First-principles data

According to PBEsol+D3(BJ), the (010) face of Zn$_4$HgSeTe$_4$ in Cm (8.6 Å slab) (remark: doubtful: it includes the strain energy of another functional's geometry) has a surface energy per unit area of 0.58 J m-2.
According to r2SCAN, the (11-20) face of SnTi$_2$N in P6$_3$/mmc (7.8 Å slab) has a surface energy per unit area of 1.54 J m-2.
According to HSE06, the (100) face of W$_5$NbTa$_2$ in I4/mmm (6.8 Å slab) (remark: doubtful: it includes the strain energy of another functional's geometry) has a surface energy per unit area of 3.49 J m-2.
According to HSE06, the (10-10) face of CuTi$_6$Te$_2$ in P-62m (18.3 Å slab) (remark: doubtful: it includes the strain energy of another functional's geometry) has a surface energy per unit area of 1.53 J m-2.
At the HSE06 level, the (11-20) face of WNb$_2$TaC$_4$ in R3m (4.7 Å slab) (remark: doubtful: it includes the strain energy of another functional's geometry) shows a surface energy per unit area of 3.30 J m-2.
According to PBEsol, the (100) surface of VMo5 in Cmmm (6.6 Å film) has a surface energy per unit area of 3.25 J m-2.
At the PBEsol level, the (010) face of Al$_2$CuPd$_2$Y$_3$Mg in Amm2 (18.5 Å slab) shows a surface energy per unit area of 1.57 J m-2.
According to LDA, the (100) face of Ga$_2$MgGeO$_6$ in C2/c (8.3 Å slab) (remark: doubtful: it includes the strain energy of another functional's geometry) has a surface energy per unit area of 0.52 J m-2.
At the HSE06 level, the (001) face of Al$_9$NbTi$_2$ in Immm (17.2 Å slab) (remark: doubtful: it includes the strain energy of another functional's geometry) shows a surface energy per unit area of 2.00 J m-2.
At the PET-OMAD-S (machine-learned potential) level, the (100) face of CoVGe in Pnma (14.9 Å slab) shows a surface energy per unit area of 2.35 J m-2.
According to LDA, the (11-20) face of Zn$_2$RbCsP$_2$ in P-3m1 (10.2 Å slab) (remark: doubtful: it includes the strain energy of another functional's geometry) has a surface energy per unit area of 0.49 J m-2.
At the SevenNet-0 (machine-learned potential) level, the (110) face of zincblende AlAs (12.1 Å slab) shows a surface energy per unit area of 0.59 J m-2.